Computed values

With rev-vdW-DF2//r2SCAN+rVV10, we obtain for ClF3 adsorbed on amorphous HfO2 (F: 6.7 nm⁻²) (coverage 0.84 per nm², reacted: split into F2Cl (on Hf) and F (on Hf), 1 Cl-F bond opened) (remark: not checked against measurements; one small patch, and a learned potential made the glass; the surface is metastable, as it has a lower form; other products may be lower) a reactive adsorption energy from the gas (negative if exothermic) of -2.29 eV.